First-principles data

1. S* on Si(100)-(2×1) (1 OH + 1 H per dimer, all OH on the same side of the row), adsorbate surface density 0.85 × 10¹⁸ m⁻²: r2SCAN+rVV10 (remark: a bond of the surface opens) shortest adsorbate–surface S–Si distance 2.16 Å
2. H2S adsorbed on bare 4H-SiC(11-20), coverage 0.93 per nm², intact: r2SCAN+rVV10 (remark: at best metastable, as a reacted form is lower in r2SCAN+rVV10) shortest adsorbate–surface S–Si distance 2.37 Å, largest S-H bond length change upon adsorption 0.017 Å
3. atomic S adsorbed on bare CoSi2(111), ending in a Si-Co-Si trilayer, adsorbate surface density 0.91 × 10¹⁸ m⁻²: RPBE (remark: a bond of the surface opens) shortest adsorbate–surface S–Si distance 2.35 Å
4. single S atom adsorbed on an a-SiO2 slab bearing 4.1 OH per square nanometre, adsorbate surface density 0.69 × 10¹⁸ m⁻²: r2SCAN+rVV10 (remark: one small patch, and a learned potential made the glass; the surface is metastable, as it has a lower form; a bond of the surface opens) shortest adsorbate–surface S–Si distance 2.15 Å, shortest adsorbate–surface S–O distance 1.69 Å